## MnCoO4 (Imma, No. 74)
r2SCAN meta-GGA results
volume: 10.4 Å³ per atom

## Ru4CoAl5 (P4/mmm, No. 123), (101) surface, 11.6 Å thick film
N12 results
work function: 3.69 eV

## TaVPd6 (P4/mmm)
HSEsol results
density of states within about 0.4 eV of the Fermi level: 0.208 states/eV per atom
largest spin moment on one atom: 2.200 μB

## PtSe2Br2 (C2/m, No. 12)
r2SCAN+rVV10 results
remark: doubtful
electron effective mass: 1.21 electron masses

## Hf5ZrZn2O2 (Amm2)
r2SCAN meta-GGA results
transverse speed of sound in a polycrystal: 2.775 km/s
elastic Debye temperature: 362.3 K

## Zr2CoNiGe2 (Pmc21, No. 26)
PET-OMat-S (machine-learned potential) results
volume: 15.7 Å³ per atom

## Rh2Ga2Ge (P-3m1, No. 164), Pb_Ga, on 1 of 12 sublattice sites
DFT (PBEsol) results
substitution energy: 1.00 eV

## Sc6Ge2N (Fm-3m, No. 225)
PET-MAD-S 1.6 (machine-learned potential) results
bulk modulus: 90 GPa